compound, symmetry, method, remark, formation energy [eV per atom], measured
IrCdF₆, R3̄, LDA, -, -2.07, -
W₃NbS₇Te, P3m1, r2SCAN, doubtful: it includes the strain energy of another functional's geometry, -0.82, -
Pb₃SeTe₂, C2/c, vdW-DF2, doubtful: it includes the strain energy of another functional's geometry, -0.47, -
Mo₂W₃Nb₄, P3̄m1, LDA, -, -0.10, -
InRuMg, Amm2, vdW-DF-cx, -, -0.02, -
SnPb₂S₃, I4/mmm, PBEsol, -, -0.53, -
GaZnSc, P6̄2m, PBEsol, -, -0.48, -
PbGeBr₄, C2/m, SCAN+rVV10, -, -0.93, -
Al₂Mg₂S₃Te₂, P3̄m1, vdW-DF3-opt1, doubtful: it includes the strain energy of another functional's geometry, -1.10, -
Pt₇LuCa₂P₃, I4̄m2, r2SCAN+SOC, -, -1.12, -
TaHf₃Se₈, R3̄m, HSE06+D3(BJ), doubtful: it includes the strain energy of another functional's geometry, -1.32, -
Mg3ZnCd2S4Se2, P1, HSE06, doubtful: it includes the strain energy of another functional's geometry, -1.15, -
Al₄CuAg₂Ni, P3m1, PET-OMat-S (machine-learned potential), -, -0.19, -
Be₂CsI₅, C2, HSE06, -, -1.04, -
InNi₂CoSb, P3m1, vdW-DF-cx, -, 0.10, -
Ge₄STe₃, R3m, PBEsol, -, -0.13, -
CsNa2As, R-3m, PBEsol+D3, -, -0.45, -
In₂SnGeGa₂Te₆, Amm2, HSE06, -, -0.22, -
In₃Al₄P₄Bi₃, R3m, PBEsol, -, -0.12, -
BiAlRbH, P3m1, LDA, -, -0.33, -
cubic CaSiO3 perovskite, Pm-3m, HSE06, -, -2.91, "CaSiO3 (triclinic, P-1): formation enthalpy = -1635 kJ/mol, or -3.389 eV/atom"
Pb2Ti2O5, Pmmm, r2SCAN, -, -2.29, -
Sc₄CGa₂, I4/mmm, SevenNet-0 (machine-learned potential), -, -0.59, -
LaGeNO2, Pmma, PBEsol, -, -1.95, -
Zn₂Co₅Fe, I4/mmm, MACE-MPA-0 (machine-learned potential), -, 0.00, -
B3N2Sb, Fmm2, SOGGA, doubtful: it includes the strain energy of another functional's geometry, -0.03, -
Sn₂AgCo₉, P3̄m1, PBEsol, -, 0.21, -
Hg₃Cd₂S₃Se₂, R3̄m, MS2, doubtful: it includes the strain energy of another functional's geometry, -0.18, -
Cu₂Rh₆Ca₃Ba, R3m, PBEsol, -, -0.26, -
C15 Fe₂La, Fd3̄m, SevenNet-l3i5 (machine-learned potential), -, 0.03, -
RuCo4NiGa2, R-3m, PET-OMat-S (machine-learned potential), -, -0.04, -
GaCoOsZr, F4̄3m, LDA, -, -0.37, -